With rev-vdW-DF2, we obtain for the reaction BH2OH* → BHOH* + H* on Mo(110) (remark: this method missed its lab check) an activation energy from the adsorbed reactant of 0.32 eV and a saddle-point energy with respect to the gaseous reactant of -1.86 eV.
With RPBE//rev-vdW-DF2, we obtain for the reaction Ru(Me-amd)(CO)* → Ru(CO)* + Me-amd* on Ru(10-15) (Me-amd: N,N'-dimethylacetamidinate) an activation energy from the adsorbed reactant of 0.61 eV.
With optB88-vdW//rev-vdW-DF2, we obtain for the reaction Rh(CH2CHCHCH2)(Cp)* → Rh(CH2CHCCH2)(Cp)* + H* on Rh(111) (remark: the same calculation in rev-vdW-DF2 missed its lab check) an activation energy from the adsorbed reactant of 0.76 eV and a saddle-point energy with respect to the gaseous reactant of -2.04 eV.
With RPBE//rev-vdW-DF2, we obtain for the reaction Si(CH3)3(N(C(CH3)(NCH3))(CH3))* → Me-amd* + Si(CH3)3* on Ir(111) (Me-amd: N,N'-dimethylacetamidinate) (remark: the reactant is unbound in this method, so this means little) an activation energy from the adsorbed reactant of 0.78 eV.
Calculations on the formation of CH3CH(CH3)O* and SiH* from SiHOCH(CH3)2* on (021)-oriented C49-TiSi2 with silicon termination (axis convention a < c < b) with r2SCAN+rVV10//rev-vdW-DF2 (remark: the same calculation in rev-vdW-DF2 missed its lab check; the surface itself rearranges) yield an activation energy from the adsorbed reactant of 0.11 eV.